First-principles data

Crystal & Space group & System & Functional & Remark & Result & lab value \\
\hline
ordered AlP$_{0.25}$As$_{0.25}$Sb$_{0.5}$ & #156 & (11$\bar{2}$0) surface, slab thickness = 6.2 Å & DFT (LDA) & - & calculated band gap 0.65 eV & - \\
ordered Hf$_{1.5}$Zr$_{0.5}$CN & #160 & - & HLE17 & - & density of electronic states g(E) within roughly 0.2 eV on either side of the Fermi level 0.249 states/eV per atom & - \\
Mo3Al8 & C2/m & Zn substituting for Al (site 4 of 4), 1 in 24 & r²SCAN+SOC & doubtful: it includes the strain energy of another functional's geometry & substitutional energy 0.66 eV & - \\
CsKSSe & P3m1 & - & DFT (LDA) & - & conduction-band effective mass 0.41 m0 & - \\
Sn$_{2}$Ge$_{3}$C & #8 & Al at the Ge position (next to 1 Ge and 3 Sn), 1 out of 18 & hybrid DFT (HSE06) & - & density of electronic states g(E) within roughly 0.4 eV on either side of the Fermi level 0.065 states/eV per atom & - \\
W2Mo & Cmmm & neutral W vacancy (next to 4 Mo and 4 W), 24-atom cell, W-rich & r²SCAN-L & doubtful: it includes the strain energy of another functional's geometry & E$_{form}$ 3.26 eV & - \\
RaAg$_{2}$SnS$_{4}$ & #23 & (010) surface, slab thickness = 7.2 Å & PET-MAD-S 1.6 (machine-learned potential) & - & specific surface energy 0.31 J/m2 & - \\
Mg4PdAl & I422 & (100) surface, 10.1 Å film & DFT (LDA) & doubtful & density of electronic states g(E) within roughly 0.2 eV on either side of the Fermi level 0.455 states/eV per atom & - \\
Zr$_{2}$Sn$_{3}$S$_{10}$ & #164 & Al at the Sn position (site 2 of 2), 1 out of 9 & rVV10 & - & substitutional energy -0.62 eV & - \\
Ta$_{4}$MoSSe$_{9}$ & #160 & neutral antisite S on the Se sublattice (site 2 of 9), 45-site supercell & HSE06+D3(BJ) & - & density of electronic states g(E) within roughly 0.4 eV on either side of the Fermi level 0.445 states/eV per atom & - \\
IrCoNi$_{2}$Al$_{4}$ & #166 & Pd at the Ir position, 1 out of 4 & r²SCAN+rVV10 & doubtful: it includes the strain energy of another functional's geometry & substitutional energy 0.38 eV & - \\
Ba2YbBiO6 & R-3 & - & r²SCAN+rVV10 & - & density of electronic states g(E) within roughly 0.4 eV on either side of the Fermi level 1.176 states/eV per atom & - \\
KTaO$_{3}$ & #15 & Ca at the K position, 1 out of 8 & DFT-PBEsol & - & calculated largest gap near E$_{F}$ 2.887 eV; calculated E$_{gap}$ (HOMO-LUMO) 0.361 eV & undoped KTaO3 (Pm-3m): band gap 3.4 eV \\
Cd$_{6}$S$_{5}$Se & #146 & - & DFT (r2SCAN) & - & calculated largest gap near E$_{F}$ 1.519 eV; calculated E$_{gap}$ (HOMO-LUMO) 1.519 eV & - \\
K$_{6}$Na$_{6}$Pt$_{6}$SbTe$_{11}$ & #8 & - & hybrid DFT (HSE06) & - & calculated largest gap near E$_{F}$ 0.752 eV; calculated E$_{gap}$ (HOMO-LUMO) 0.752 eV; largest local magnetic moment (spin contribution) 0.268 μB & - \\
TaIr$_{2}$Cu & #139 & neutral vacant Cu site, 32-site supercell & hybrid DFT (HSE06) & - & density of electronic states g(E) within roughly 0.4 eV on either side of the Fermi level 0.414 states/eV per atom & - \\
Fe6Si & R-3m & - & DFT (r2SCAN) & - & net magnetic moment of the simulation cell (spin only) 59.4 μB; largest local magnetic moment (spin contribution) 2.703 μB & - \\
AlB$_{2}$P$_{3}$ & #156 & Si at the P position (site 4 of 6), 1 out of 18 & DFT (r2SCAN) & - & length of lattice vector a 3.367 Å; c-axis length 17.50 Å; mean nearest-neighbor distance d$_{NN}$ of the dopant site 1.990 Å; volume change per atom -0.335 % & - \\
NaZn$_{2}$AlSeS$_{3}$ & #8 & - & DFT (r2SCAN) & - & volume per atom 21.8 Å³ per atom & - \\
NaAlSi & #129 & (100) surface, slab thickness = 12.3 Å & WC & - & specific surface energy 0.66 J/m2 & - \\
LaHI$_{2}$ & - & neutral vacant La site in a sheet, 64-site supercell & hybrid DFT (HSE06) & doubtful & largest local magnetic moment (spin contribution) 0.639 μB & - \\
ordered W$_{0.75}$Mo$_{0.25}$C & #44 & - & PET-OMat-S (machine-learned potential) & - & bulk modulus 368 GPa & - \\
GaAl$_{2}$BP$_{4}$ & #156 & - & hybrid DFT (HSE06) & - & calculated E$_{g}$^dir 1.656 eV & - \\
HfCoGe & P4/nmm & - & DFT (LDA) & - & density of electronic states g(E) within roughly 0.4 eV on either side of the Fermi level 0.746 states/eV per atom & - \\